Computed values

crystal  symmetry  system  theory  remark  result
β-gallia  #12  O_i-O_i associate, charge +1, spin 1/2, about C1 symmetry, nucleus: Ga with 6 O at 1.91 to 2.04 Å, 2.02 Å from the atom with the most spin  DFT-HSE06  this charge is never the stable one  ⁶⁹Ga nuclear quadrupole coupling eQV_zz/h 13.4 MHz; EFG asymmetry (Vxx − Vyy)/Vzz 0.67; net spin within the atom's Voronoi cell -0.001 electrons; s-orbital spin population in the atom's PAW sphere -0.002 electrons; p-projected spin magnetization within the atom's PAW sphere -0.002 electrons; d-projected spin magnetization within the atom's PAW sphere 0.002 electrons
gallium(III) nitride  -  F_i-P_N associate, charge 0, spin 1/2, about Cs symmetry, nucleus: Ga with 4 N at 1.96 to 1.98 Å, 3.18 Å from the atom with the most spin  DD-PBE0 on HSE06 geometries  this charge is never the stable one  ⁶⁹Ga nuclear quadrupole coupling eQV_zz/h -5.90 MHz; net spin within the atom's Voronoi cell 0.000 electrons
IGZO  #10  O_i-Mg_Zn associate, Ga and Zn ordered in rows, charge +1, spin 1/2, about Cs symmetry, nucleus: Ga with 5 O at 1.86 to 2.21 Å, 3.57 Å from the atom with the most spin, mean of 2 alike  DD-PBE0 on HSE06 geometries  -  ⁶⁹Ga nuclear quadrupole coupling eQV_zz/h 16.2 MHz; net spin within the atom's Voronoi cell -0.001 electrons
HZO  #7  Ga_Hf, polar orthorhombic phase, Hf and Zr in alternate (001) planes, charge -2, spin 1/2, about C1 symmetry, nucleus: Ga with 3 O at 1.96 to 2.12 Å, part of the defect and with the most spin  PBEsol on HSE06 geometries  this charge is never the stable one  ⁶⁹Ga nuclear quadrupole coupling eQV_zz/h 16.0 MHz; net spin within the atom's Voronoi cell 0.421 electrons